Simulation summary

| Crystal | Space group | System | Theory | Longest distance from Zr to its first shell of neighbours [Å] | Mean transverse strain [%] |
|---|---|---|---|---|---|
| ZrTi5N6 | C2/m | -1.2% uniaxial strain along [010] | DFT-PBEsol | 2.194 | 0.294 |